Calculated properties

Mn1 Na1 Nd1 O6 W1 (space group Pc)
functional: DFT-HSE06
mass density: 6.80 g/cm³
signed distance to the hull of all other phases (positive above): 37 meV/atom